splitting of surface-bound HCOOH into surface-bound COOH and H on the ruthenium (10-15) surface already carrying 1.8 cyclopentadienyl ligands per square nanometer, periodic surface cell of 1.69 square nanometres / harmonic transition-state theory on r²SCAN+rVV10//rev-vdW-DF2 (remark: the same calculation in rev-vdW-DF2 missed its lab check on clean surfaces' barriers; any barrier to entering the layer is left out; no saddle, as the path falls straight to the products) / log10 γ (reaction probability per gas-phase collision with the surface, no blocking by the layer, 300 °C): 0.0
loss of one H atom from adsorbed HCOOH to the Mo(110) surface, leaving COOH* and H*, at a PF3 precoverage of 3.6 per nm², periodic surface cell of 1.12 square nanometres / harmonic transition-state theory on rev-vdW-DF2 (remark: this method missed its lab check on clean surfaces' barriers; any barrier to entering the layer is left out) / log10 γ (reaction probability per gas-phase collision with the surface, no blocking by the layer, 300 °C): 0.0
the reaction SiHCl3* → SiCl3* + H* on Si-terminated NbSi2(10-12) precovered with 6.5 Br per nm², 1.53 nm² cell / harmonic transition-state theory on RPBE//rev-vdW-DF2 (remark: the barrier may be too high, as the path starts above the reactants' lowest state; the surface itself rearranges; the layer rearranges into a higher form than its reference, and a lower one may exist; may be too fast, as any rise to the separated fragments isn't counted) / log10 γ (reaction probability per gas-phase collision with the surface, no blocking by the layer, 300 °C): -27.1
decomposition of surface-bound O2 to 2 surface-bound oxygen atoms on Rh(211) already carrying 5.6 Cl per nm², periodic surface cell of 1.07 square nanometres / harmonic transition-state theory on RPBE//rev-vdW-DF2 (remark: any barrier to entering the layer is left out; the saddle is mainly another motion than the bond's breaking) / log10 γ (reaction probability per gas-phase collision with the surface, no blocking by the layer, 300 °C): -5.8
the reaction AlH(CH3)2* → Al(CH3)2* + H* on Al-terminated RuAl(100) precovered with 22.3 Ru per nm², 1.07 nm² cell / harmonic transition-state theory on rev-vdW-DF2 (remark: this method missed its lab check on clean surfaces' barriers; the layer has a lower arrangement that the search missed; the program warned about an electronic state; the layer is metastable) / log10 of the reaction probability per incident gas molecule at 300 °C: 0.0
the reaction HCOOH* → HCO* + OH* on Ir(211) precovered with 1.8 CH2CHCH2 per nm², 1.09 nm² cell / harmonic transition-state theory on optB88-vdW//rev-vdW-DF2 (remark: the same calculation in rev-vdW-DF2 missed its lab check on clean surfaces' barriers; any barrier to entering the layer is left out) / log10 γ (reaction probability per gas-phase collision with the surface, no blocking by the layer, 300 °C): -0.1
reaction Mo((CH3)3CN)2(N(CH3)2)2* → Mo((CH3)3CN)(N(CH3)2)2* + (CH3)3CN* on Si-terminated tetragonal MoSi2(112) precovered with 2.4 N(CH3)2 per nm², periodic surface cell of 1.65 square nanometres / harmonic transition-state theory on RPBE//rev-vdW-DF2 (remark: the surface itself rearranges; the layer rearranges into a higher form than its reference, and a lower one may exist; may be too fast, as any rise to the separated fragments isn't counted) / log10 γ (reaction probability per gas-phase collision with the surface, no blocking by the layer, 300 °C): -52.8
surface reaction SiH2Cl2_ad → SiHCl2_ad + H_ad on Si-terminated TaSi2(10-12) in the presence of 9.2 coadsorbed Cl per nm², periodic surface cell of 1.53 square nanometres / harmonic transition-state theory on optB88-vdW//rev-vdW-DF2 (remark: the same calculation in rev-vdW-DF2 missed its lab check on clean surfaces' barriers; the layer has a lower arrangement that the search missed; the barrier may be too high, as the path starts above the reactants' lowest state; the surface itself rearranges; counts from the reactant's rearranged layer; the top may be too high, as its layer is in a higher form than the reactant's; may include a further rebuilding of the surface; the layer is metastable) / log10 γ (reaction probability per gas-phase collision with the surface, no blocking by the layer, 300 °C): -22.1
reaction Sc(Me-amd)Cp2* → Sc(CH3NC(CH3)NCH2)Cp2* + H* on Al/Sc-terminated Al3Sc(111) precovered with 2.5 CH3CH(CH2)CH3 per nm², 2.03 nm² cell, Me-amd: N,N'-dimethylacetamidinate / harmonic transition-state theory on optB88-vdW//rev-vdW-DF2 (remark: the same calculation in rev-vdW-DF2 missed its lab check on clean surfaces' barriers; any barrier to entering the layer is left out; may be too fast, as any rise to the separated fragments isn't counted) / log10 γ (reaction probability per gas-phase collision with the surface, no blocking by the layer, 300 °C): -3.2
reaction SiH3CH3* → CH3* + SiH3* on Ni-terminated δ-Ni2Si(100) (axes b < a < c) precovered with 2.9 PF3 per nm², periodic surface cell of 1.05 square nanometres / harmonic transition-state theory on r²SCAN+rVV10//rev-vdW-DF2 (remark: the same calculation in rev-vdW-DF2 missed its lab check on clean surfaces' barriers; the barrier may be too high, as the path starts above the reactants' lowest state; the layer rearranges into a higher form than its reference, and a lower one may exist) / log10 γ (reaction probability per gas-phase collision with the surface, no blocking by the layer, 300 °C): -0.4
Ni(CO)4* → Ni(CO)3* + CO* over NiAl(110) terminated by Al and Ni, H precoverage 10.7 nm⁻², periodic surface cell of 0.94 square nanometres / harmonic transition-state theory on RPBE//rev-vdW-DF2 (remark: the saddle has no imaginary mode on a rigid slab; the layer rearranges into a higher form than its reference, and a lower one may exist; any barrier to entering the layer is left out; may be too fast, as any rise to the separated fragments isn't counted) / log10 γ (reaction probability per gas-phase collision with the surface, no blocking by the layer, 300 °C): -15.9
WOF4(ads) → WOF3(ads) + F(ads) on Si-terminated tetragonal WSi2(112), N(CH3)2-precovered at 3.2 nm⁻², periodic surface cell of 1.24 square nanometres / harmonic transition-state theory on rev-vdW-DF2 (remark: this method missed its lab check on clean surfaces' barriers; any barrier to entering the layer is left out; DFT didn't follow the whole path; may be too fast, as any rise to the separated fragments isn't counted) / log10 γ (reaction probability per gas-phase collision with the surface, no blocking by the layer, 300 °C): -2.8